Computed values

- rhombohedral NaGaTe2 (R-3m, no. 166), using the NaScTe2 cell parameters: DFT (r2SCAN) reflectance at 589 nm 36.93 %, refractive index at 589 nm 3.718, extinction coefficient at 589 nm 1.149, refractive index at 193 nm 1.249, extinction coefficient at 193 nm 2.080
- tetragonal RhPt8 (I4/mmm, no. 139), +0.75% strain applied along the [001] axis: GFN1-xTB (tight binding) energy relative to the unstrained cell 0.084 meV/atom, uniaxial stress, positive in tension 0.260 GPa